Calculated properties

Calculations on monoclinic PbCa₂SrCl₈ (P2/m, no. 10) with r2SCAN+SOC yield a valence-band spin splitting of 0.00 meV, a spin-splitting coefficient α_VB of 0.00 eV Å, an energy separation of the spin-split conduction bands of 0.00 meV and a spin-splitting strength α in the conduction band of 0.00 eV Å. With r2SCAN+U, we obtain for monoclinic Ag₃NiP₂O₈ (C2/m, no. 12) a net spin moment of 0.07 μB/atom. With r2SCAN, we obtain for Yb3Ag2Al7 (R-3m) a d_NN(Ag–Al) of 2.68 angstrom, a smallest aluminum–aluminum separation d_min of 2.71 angstrom, a d_NN(Yb–Ag) of 3.19 angstrom and a d_NN(Yb–Al) of 3.19 angstrom. Calculations on HfTi2Ir (Immm) with r2SCAN yield a Drude plasma frequency of 3.84 eV, a root-mean-square Fermi velocity of 3.70 ×10⁵ m/s, a product of resistivity and mean free path of 13.4 ×10⁻¹⁶ Ω m², a lowest plasma frequency ω_p of 2.63 eV, a plasma frequency along the direction where it is highest of 5.02 eV and a ρ_0λ along the best axis of 7.68 ×10⁻¹⁶ Ω m². Calculations on monoclinic Ba₃H₂As₄O₁₄ (C2/c, no. 15) with r2SCAN yield a ⟨V_Bader⟩(Ba) of 24.7 Å3, a ⟨V_Bader⟩(H) of 1.4 Å3, a ⟨V_Bader⟩(As) of 8.0 Å3 and a ⟨V_Bader⟩(O) of 17.0 Å3. Calculations on monoclinic WYbEu₂O₆ (C2/m, no. 12) with r2SCAN+U yield an enthalpy of formation of -3.08 eV per atom. With r2SCAN, we obtain for VW3B4 (Pmm2) a reflectivity (450 nm) of 52 %, a reflectivity (550 nm) of 55 %, a reflectivity (633 nm) of 56 % and a reflectivity (650 nm) of 57 %. Calculations on monoclinic C₁₂H₁₁Cl₂MnN₅O (Cc, no. 9) with r2SCAN+rVV10 yield a d_NN(N–H) of 1.02 angstrom, a d_NN(C–H) of 1.08 angstrom, a d_NN(C–O) of 1.24 angstrom, a d_NN(C–N) of 1.29 angstrom, a smallest carbon–carbon separation d_min of 1.38 angstrom and a d_NN(Mn–O) of 2.15 angstrom. With r2SCAN+rVV10, we obtain for monoclinic La₄GeAs₂Te (P2/m, no. 10) an electric field gradient V_zz at Ge of -1.98 ×10²¹ V/m², a (V_xx − V_yy)/V_zz at the Ge site of 0.85, a Ge quadrupolar coupling constant C_Q (absolute value) of 9.39 MHz, a frequency of the uppermost Ge NQR line of 1.47 MHz, an electric field gradient V_zz at Te of -3.27 ×10²¹ V/m² and a (V_xx − V_yy)/V_zz at the Te site of 0.04. With r2SCAN, we obtain for rhombohedral RuThH₆ (R3̄m, no. 166) a m_e* in the ab plane of 0.82 m_0 and an electron effective mass m_e* along the c direction of 0.80 m_0. Calculations on triclinic C₁₁H₁₃N₃O₉Zn (P1̄, no. 2) with r2SCAN+rVV10 yield a d_NN(Zn–O) of 1.97 angstrom. Calculations on Dy(OH)2Br (P21/m) with r2SCAN+rVV10 yield an enthalpy of formation of -2.25 eV per atom. Calculations on tetragonal CdTl₂GeS₄ (I4̄2m, no. 121) with r2SCAN+rVV10 yield a K_0 of 36 GPa. With r2SCAN+rVV10 shifted to the HSE06 gap, we obtain for rhombohedral SrRaSe₂ (R3̄m, no. 166) a direct absorption onset at α = 1 μm⁻¹ of 3.31 eV, a computed onset–gap separation (E_onset − E_gap) of 0.36 eV, a direct absorption onset at α = 10 μm⁻¹ of 3.52 eV, a direct-transition absorption coefficient α(589 nm) of 0.00 per μm and an ideal solar cell efficiency for a 0.5 μm thick absorber with direct absorption only of 1.9 %. With HSE06, we obtain for AuPuO5 (P-1) a computed minimum direct band gap of 1.62 eV. Calculations on monoclinic Ru₃NiP₄ (Pm, no. 6) with r2SCAN yield a 3d orbital population per Ni atom (occupied states) of 8.8, a centre of gravity of the occupied Ni 3d states with respect to the Fermi energy of -2.73 eV, a 4d orbital population per Ru atom (occupied states) of 7.4, a centre of gravity of the occupied Ru 4d states with respect to the Fermi energy of -3.23 eV, a 3p orbital population per P atom (occupied states) of 3.4 and a centre of gravity of the occupied P 3p states with respect to the Fermi energy of -5.11 eV.